First-principles data

Within r2SCAN+rVV10, MoCl5 adsorbed on a full inhibitor layer of acetylacetone (enol) (bound by Hacac + OH* → C5H7O2* + H2O; 3.3 per nm²) on amorphous HfO2 surface with an OH density of 6.7 nm⁻² (in-plane cell area 1.19 nm²) (remark: not checked against measurements; an electron may have moved between the precursor and the surface; one patch of a glass that a learned potential made; the adsorbed precursor is ionized, so this holds only at about one per cell) is found to have an adsorption energy of the intact molecule, negative when bound of -0.96 eV.
The reaction Hf(MeCp)2Me2 → Hf(MeCp)Me2* + MeCp* (Hf(MeCp)2Me2 = dimethylbis(methylcyclopentadienyl)hafnium) at a full inhibitor layer of acetylacetone (enol) (bound by Hacac → C5H7O2* + ½ H2; 2.7 per nm²) on bare W(110) (1.48 nm² cell, gas at 10 Pa) was studied in transition-state theory on optB88-vdW//r2SCAN+rVV10 (remark: not checked against measurements; from a constrained structure, not a true saddle; the inhibitors move aside, over an unknown barrier; with estimated vibrations), where its log10 of the rate constant from the adsorbed state in s⁻¹ at 250 °C equals -59.1.
Within optB88-vdW//r2SCAN+rVV10, the reaction Ru(EtCp)2 → C14H17Ru* + H* (by C-H scission, on the surface's metal atoms; Ru(EtCp)2 = bis(ethylcyclopentadienyl)ruthenium) at a full inhibitor layer of octylphosphonic acid (bound by OctPO3H2 → PC8H18O3* + ½ H2; 5.0 per nm²) on bare TiN(100) (1.78 nm² cell) (remark: not checked against measurements; from a constrained structure, not a true saddle; its electronic state is in doubt) is found to have an activation barrier from the adsorbed state of 3.46 eV.
The reaction O-H* + GaMe3 → O-GaMe2* + CH4 (GaMe3 = trimethylgallium) at a full inhibitor layer of (dimethylamino)trimethylsilane (bound by SiMe3(NMe2) + H* → SiC3H9* + C2H7N; 2.8 per nm²) on amorphous SiO2 surface with an OH density of 4.1 nm⁻² (1.45 nm² surface unit cell, gas-phase pressure of 10 Pa) was studied in transition-state theory on r2SCAN+rVV10 (remark: not checked against measurements; one patch of a glass that a learned potential made; the slab has a lower form; with estimated vibrations), where its log10 of the net turnover frequency in s⁻¹ at 150 °C, neglecting competing reactions equals -14.5, its log10 of the net turnover frequency in s⁻¹ at 250 °C, neglecting competing reactions equals -12.3 and its log10 of the net turnover frequency in s⁻¹ at 350 °C, neglecting competing reactions equals -10.8.
Within rev-vdW-DF2//r2SCAN+rVV10, the reaction [C12H28NSi]* + Ru(EtCp)2 → EtCp* + [C12H28NSi]Ru(EtCp)* (Ru(EtCp)2 = bis(ethylcyclopentadienyl)ruthenium) at a full inhibitor layer of (dimethylamino)dimethyl(octyl)silane (bound by SiMe2(nOct)(NMe2) → SiC12H28N* + ½ H2; 1.9 per nm²), less one molecule per cell, on clean ruthenium (0001) surface (in-plane cell area 1.57 nm²) (remark: not checked against measurements; a structure isn't fully relaxed; from a constrained structure, not a true saddle; the reference layer relaxed to a lower form) is found to have a transition-state energy referenced to the reactants at infinite separation of 3.26 eV and an activation barrier from the adsorbed state of 4.31 eV.
Within transition-state theory on r2SCAN+rVV10, the reaction Ru(tmm)(CO)3 → Ru(tmm)(CO)2* + CO* (Ru(tmm)(CO)3 = tricarbonyl(trimethylenemethane)ruthenium) at a full inhibitor layer of p-toluidine (bound by toluidine → C7H8N* + ½ H2; 4.0 per nm²) on clean copper (111) surface (1.48 nm² surface unit cell, gas-phase pressure of 10 Pa) (remark: not checked against measurements; a surface atom is drawn up, over an unknown barrier; an unconfirmed saddle; the inhibitors move aside, over an unknown barrier; the product can fall back, so it assumes a further step that takes 1 s; with estimated vibrations) is found to have a log10 of the net turnover frequency in s⁻¹ at 150 °C, neglecting competing reactions of -28.4, a log10 of the net turnover frequency in s⁻¹ at 250 °C, neglecting competing reactions of -25.5 and a log10 of the net turnover frequency in s⁻¹ at 350 °C, neglecting competing reactions of -23.5.